Simulation summary

## MoTe2 (P21/m), sheet, 3 layers
r²SCAN+rVV10 results
energy of cleavage: 0.36 J/m2

## In3Se2S (Cm, #8), two-dimensional crystal, 2L
HSE06@PBE results
remark: doubtful
valence band maximum below the vacuum level: 6.05 eV

## PbAu2Ca2(100) surface (P4/mbm, #127), 11.9 Å thin film
LDA results
remark: doubtful
density of states within about 0.2 eV of the Fermi energy: 0.464 states/eV per atom

## PbLiN (P4_2/mmc, #131)
GGA-PBE results
density of states within about 0.4 eV of the Fermi energy: 0.249 states/eV per atom
isotropic shear modulus μ (Hill approximation): 10.92 GPa
isotropic Young's modulus in the Voigt–Reuss–Hill (VRH) scheme: 30.88 GPa
elastic stiffness c11: 98.87 GPa
elastic stiffness c12: 27.42 GPa
elastic stiffness c13: 44.88 GPa

## Cu3Ag3N2 (P-4m2, #115), Cd_Ag (site 2 of 2), substitution level 1/12
GGA-PBE results
computed max. energy gap near EF: 0.219 eV
computed E_gap (HOMO-LUMO): 0.000 eV

## SnGeSi (P3m1), neutral Si vacancy (next to 4 Sn), 24-atom cell
TPSS results
density of states within about 0.4 eV of the Fermi energy: 0.201 states/eV per atom

## wurtzite CuCl(10-10) surface, 12.9 Å thin film
PET-OMAD-S (machine-learned potential) results
γ_surf: -0.10 J/m2

## YScAl2O6 (Imm2)
GGA-PBEsol results
remark: doubtful: the cell and its end members may not have kept one structure
energy of mixing ΔE_mix (reference states: YAlO3 and ScAlO3, both in space group Imma): 8.619 meV per atom

## Cu3InO2(0001) surface (R-3m, #166), 13.0 Å thin film
r²SCAN results
E_vac − E_CBM: 3.97 eV

## BaMnGe (P4/nmm)
rev-vdW-DF2 results
remark: doubtful: this method may have relaxed the cell to another structure than the given one
magnetic moment per atom: 0.73 μB/atom

## GaBSb2 (R3m), (11-20) surface, 6.1 Å film
MS2 results
valence band maximum below the vacuum level: 4.17 eV

## BaSi (Cmcm)
rSCAN results
density of states within about 0.2 eV of the Fermi energy: 0.245 states/eV per atom